Calculations on a two-atom system of uncharged Ge and Ag in free space (state: lowest found, ratio: interaction energy / unscreened nuclear repulsion energy) with scalar-relativistic r²SCAN (remark: not checked against measurements) yield a screening function (0.7 Å apart) of 0.0225, a screening function (0.8 Å apart) of 0.0158, a screening function (0.9 Å apart) of 0.0112, a screening function (1 Å apart) of 0.00781, a screening function (1.1 Å apart) of 0.00530 and a screening function (1.2 Å apart) of 0.00357.
With scalar-relativistic r²SCAN, we obtain for an isolated pair of neutral Co and Ge atoms (lowest electronic state found, the interaction energy over the bare nuclei's repulsion) (remark: not checked against measurements; r2SCAN's free Co atom has a configuration that isn't the lowest in CCSD(T)) a screening function (0.9 Å apart) of 0.0114, a screening function (1 Å apart) of 0.00766, a screening function (1.1 Å apart) of 0.00507, a screening function (1.2 Å apart) of 0.00329, a screening function (1.3 Å apart) of 0.00211 and a screening function (1.4 Å apart) of 0.00130.
With scalar-relativistic r²SCAN, we obtain for a two-atom system of uncharged Al and Ag in free space (state: lowest found, ratio: interaction energy / unscreened nuclear repulsion energy) (remark: not checked against measurements) a screening function (0.2 Å apart) of 0.249, a screening function (0.25 Å apart) of 0.191, a screening function (0.3 Å apart) of 0.151, a screening function (0.35 Å apart) of 0.123, a screening function (0.4 Å apart) of 0.100 and a screening function (0.45 Å apart) of 0.0808.
With scalar-relativistic r²SCAN, we obtain for a two-atom system of uncharged Hf and Re in free space (state: lowest found, ratio: interaction energy / unscreened nuclear repulsion energy) (remark: not checked against measurements) a screening function (0.45 Å apart) of 0.0414, a screening function (0.5 Å apart) of 0.0323, a screening function (0.6 Å apart) of 0.0196, a screening function (0.7 Å apart) of 0.0123, a screening function (0.8 Å apart) of 0.00788 and a screening function (0.9 Å apart) of 0.00510.
With scalar-relativistic r²SCAN, we obtain for a two-atom system of uncharged Ca and Re in free space (state: lowest found, ratio: interaction energy / unscreened nuclear repulsion energy) (remark: not checked against measurements) a screening function (0.3 Å apart) of 0.119, a screening function (0.35 Å apart) of 0.0925, a screening function (0.4 Å apart) of 0.0726, a screening function (0.45 Å apart) of 0.0572, a screening function (0.5 Å apart) of 0.0457 and a screening function (0.6 Å apart) of 0.0302.
With scalar-relativistic r²SCAN, we obtain for a two-atom system of uncharged Li and Cl in free space (state: lowest found, ratio: interaction energy / unscreened nuclear repulsion energy) (remark: not checked against measurements) a screening function (0.05 Å apart) of 0.712, a screening function (0.07 Å apart) of 0.637, a screening function (0.1 Å apart) of 0.543, a screening function (0.125 Å apart) of 0.478, a screening function (0.15 Å apart) of 0.426 and a screening function (0.2 Å apart) of 0.348.
With scalar-relativistic r²SCAN, we obtain for a two-atom system of uncharged Ni and Ag in free space (state: lowest found, ratio: interaction energy / unscreened nuclear repulsion energy) (remark: not checked against measurements) a screening function (1.3 Å apart) of 0.00234, a screening function (1.4 Å apart) of 0.00155, a screening function (1.5 Å apart) of 0.00100, a screening function (1.6 Å apart) of 0.000612, a screening function (1.8 Å apart) of 0.000148 and a screening function (2 Å apart) of -7.87e-05.
Calculations on an isolated pair of neutral He atoms (lowest electronic state found, the interaction energy over the bare nuclei's repulsion) with scalar-relativistic r²SCAN (remark: this method missed its lab check on noble gases' repulsion below 80 eV) yield a screening function (2 Å apart) of 0.00258 and a screening function (2.2 Å apart) of 0.00137.
With scalar-relativistic r²SCAN, we obtain for a two-atom system of uncharged Sc and In in free space (state: lowest found, ratio: interaction energy / unscreened nuclear repulsion energy) (remark: not checked against measurements; the basis may hold a barely bound electron too tightly) a screening function (0.25 Å apart) of 0.178.